DFT results

Ca2GeSe4 in Ama2, no. 40 was studied in DFT-PBEsol (remark: doubtful), where its hole mass (harmonic mean over directions) equals 0.943 m_e. VWCu2 in Cmmm, no. 65 (lattice fixed to that of VWIr2) was studied in optB86b-vdW, where its density of states within about 0.2 eV of the Fermi level equals 1.123 states/eV per atom and its mean Fermi velocity equals 2.720 10⁵ m/s. Zr2PbGeS6Se2 in Cm, no. 8 was studied in rVV10 (remark: without LO-TO splitting), where its highest zone-center phonon equals 493 cm-1. Within DFT-HSE06, NbRuMo4 in Cmm2, no. 35 is found to have a volume of 15 Å³/atom. BiSbSe2Te in Cm was studied in rVV10 (remark: doubtful: the gap is so narrow that the bands may be inverted), where its electron effective mass equals 0.19 m_e. Within DFT-r2SCAN, In2Ga2Al3P7 in R3m is found to have a lowest optical phonon at the zone centre (negative if imaginary) of 41.18 cm⁻¹, a mean lattice thermal conductivity at 300 K of 33.06 W/(m K), a lattice thermal conductivity across the c axis at 300 K of 41.26 W/(m K) and a mean lattice thermal conductivity at 300 K with a single isotope of each element of 33.71 W/(m K). Within DFT-r2SCAN, Ba2RuTaO6 in Fm-3m, no. 225 is found to have a density of 8.133 g/cm³, a mean distance to the nearest neighbour of 2.175 Å, a lattice constant a of 8.108 Å and a mean distance from the Ru site to its 6 nearest neighbours of 2.061 Å. Within HISS, CuNiGe3O8 in Cm (-2.25% biaxial strain in the (100) plane, other dimensions held) is found to have a computed band gap of 4.8 eV. Within DFT-PBEsol, TiIrCuGa in F-43m, no. 216 is found to have an elastic constant C44 of 90.79 GPa, a Drude plasma energy (mean over directions) of 3.905 eV, a resistivity times mean free path, ρλ (mean over directions) of 10.47 10⁻¹⁶ Ω m² and a Poisson's ratio (Hill average) of 0.419. Within DFT-PBEsol, CaPtBN in P4/nmm, no. 129 is found to have an elastic constant C33 of 276.2 GPa, an elastic constant C44 of 66.41 GPa, a Poisson's ratio (Hill average) of 0.292, a longitudinal speed of sound in a polycrystal of 5.568 km/s, a transverse speed of sound in a polycrystal of 3.018 km/s and an elastic Debye temperature of 422.6 K. B3P2Sb in P3m1, no. 156 (-1.5% (0001) biaxial strain) was studied in PET-OMat-S (machine-learned potential), where its volume equals 14 Å³/atom. Within DFT-PBEsol, Pb2ZnSe3 in Cc, no. 9 (lattice fixed to that of Cd2ZnSe3) is found to have a lowest optical phonon at the zone centre (negative if imaginary) of 28.49 cm⁻¹. Within DFT-r2SCAN, Cd4SnSe5 in I4/mmm (-1% uniaxial strain along [110]) (remark: without LO-TO splitting) is found to have a highest zone-center phonon of 164 cm-1. Within PET-OMat-S (machine-learned potential), MgHfNiZn in F-43m, no. 216 (lattice fixed to that of MgHfPtZn) is found to have a lowest optical phonon at the zone centre (negative if imaginary) of 91.00 cm⁻¹. Within DFT-HSE06, Ca3As2P in P-62m (-0.75% uniaxial strain along [0001]) (remark: without LO-TO splitting) is found to have a highest zone-center phonon of 413 cm-1. Hf2GaSb3 in P-4m2 (at 6 GPa) was studied in DFT-PBEsol, where its density of states within about 0.2 eV of the Fermi level equals 0.340 states/eV per atom. ScInAl2O6 in P-3m1, no. 164 (at p = 4 GPa) was studied in DD-RSH-CAM, where its computed band gap equals 6.3 eV. Within DFT (LDA), cubic perovskite rubidium tantalate is found to have a mean electronic relative permittivity of 5.746, a long-wavelength refractive index (mean over directions) of 2.397 and a birefringence (extraordinary less ordinary index) of 0.000. NbV5 in P-3m1, no. 164 was studied in DFT-r2SCAN, where its density of states within about 0.2 eV of the Fermi level equals 1.527 states/eV per atom, its Drude plasma energy (mean over directions) equals 5.717 eV, its Drude plasma energy (along c) equals 6.024 eV, its resistivity times mean free path, ρλ (mean over directions) equals 5.675 10⁻¹⁶ Ω m², its resistivity times mean free path, ρλ (in the basal plane) equals 5.767 10⁻¹⁶ Ω m² and its resistivity times mean free path, ρλ (along c) equals 5.501 10⁻¹⁶ Ω m². KCd2InTe2Se2 in Fmm2, no. 42 was studied in r²SCANh (remark: doubtful: the cell and its end members may not have kept one structure), where its energy of mixing from KCd2InSe4 and KCd2InTe4 in the I-42m structure equals -6.478 meV/atom. Be2CdHgS4 in I-4, no. 82 was studied in DFT-PBEsol, where its formation energy equals -0.7 eV/atom. Mg3Nb2O8 in C2/m (-3% uniaxial strain along [001]) was studied in DFT-r2SCAN (remark: without LO-TO splitting), where its highest zone-center phonon equals 858 cm-1. Ba8SbP3 in Amm2 was studied in DFT-PBEsol (remark: doubtful), where its density of states within about 0.4 eV of the Fermi level equals 0.617 states/eV per atom. Within DFT-r2SCAN, Ga4SeSTe4 in P1, no. 1 is found to have a computed band gap of 1.6 eV. Within AM05, Hf4SiC2P in P-6m2 is found to have a density of states within about 0.2 eV of the Fermi level of 0.327 states/eV per atom. TaNb3CN in Imm2, no. 44 was studied in OFR2 (remark: doubtful: it includes the strain energy of another functional's geometry), where its formation energy equals -0.7 eV/atom. Within DFT-r2SCAN, ScC3O6H3 in R3m, no. 160 (remark: doubtful) is found to have a hole mass (harmonic mean over directions) of 1.495 m_e. Within HSE06+D3, ordered In0.5Ga0.5Se in P3m1, no. 156 (at p = 0.5 GPa) is found to have a volume of 27 Å³/atom. Sn2PtS5Se in P3m1 was studied in r²SCAN+rVV10, where its computed smallest direct gap equals 1.609 eV. Within DFT-r2SCAN, CsAcTeSe in R3m, no. 160 (ε_[11-20] = -1%, uniaxial) is found to have a mean transverse strain of 0.271 %. Rb2BiSbO4 in C2, no. 5 was studied in SevenNet-0 (machine-learned potential), where its bulk modulus equals 21 GPa. Within HSE06+D3(BJ), Au3SF2 in Immm, no. 71 is found to have a computed band gap of 0.0 eV.